Computed values

| Compound | Space group | Case | Functional | Remark | m_h* (harmonic average over directions) [m0] |
|---|---|---|---|---|---|
| ordered Sn0.5Ge0.5Si2N4 | Pm | - | mBJ | doubtful | 1.742 |
| pyrite-type SiN2 | - | +2.4% [001] uniaxial strain, lateral dimensions fixed | GFN1-xTB (tight binding) | doubtful | 1.205 |
| C2H8AtN | C2/m | - | r²SCAN+D3(BJ) | - | 1.521 |
| CS2 | Cmce | at 4 GPa | r²SCAN+D3(BJ) | doubtful | 0.755 |
| CO2 | Pbcn | at 3 GPa | r²SCAN+rVV10 | doubtful | 2.186 |
| AgAlSnS4 | C2 | - | rSCAN | - | 1.432 |
| HgZn5STe3Se2 | Pm | - | LDA | - | 0.137 |
| Sb4O2S2TeSe | P-1 | P-1 order with 100% unlike pairs | r²SCAN-L | - | 0.562 |